Simulation summary

HfTi₄MoN₆ (#12), (100) surface plane, 9.1 Å film by r2SCAN+rVV10 → density of states within about 0.2 eV of the Fermi energy 0.348 states/eV per atom
PaP2 (P4/nmm) by r2SCAN → cell parameter a 3.862 Å, unit-cell parameter c 7.869 Å
Mg₅Pt₃ (#140), (101) surface plane, 11.7 Å film by r2SCAN+SOC → electron work function 3.7 eV
BaAs₂Te₂Se₆ (#2) by PBEsol → heat of formation -0.4 eV atom⁻¹
Y₃Mn₃S₈ (#166), neutral Y-site vacancy, 28-atom cell, from the pure elements by HSE06 (remark: not the ground state; doubtful: it includes the strain energy of another functional's geometry) → defect formation energy 9.5 eV
Hf₃Pt₂Ag₃ (#189) by PBEsol → elastic-constant Debye temperature T_D 251.9 K
HfTi₅N₆ (#123), neutral antisite Hf on the Ti sublattice (site 2 of 3), 48-atom cell, from the pure elements by PET-MAD-S 1.6 (machine-learned potential) → defect formation energy 0.3 eV
CrRu₃ (#194) by HSE06 → bulk modulus K 343 GPa